r²SCAN predicts that an O vacancy with added H near the interface of amorphous HfO2 on amorphous InGa3Zn2O8 (2.0 Å into the amorphous HfO2 from interface 1) (remark: one site in one model; includes a wider rearrangement of the stack; a lower structure may be missing; the passivant doesn't stay bonded at the defect; binding against interstitial H probably comes from the glass's unlike sites, not an attraction; not checked against measurements) has a hydrogen binding energy with respect to interstitial H 3.8 Å into amorphous HfO₂ (positive = bound), Fermi level in the middle of the amorphous InGa₃Zn₂O₈ band gap of 0.54 eV.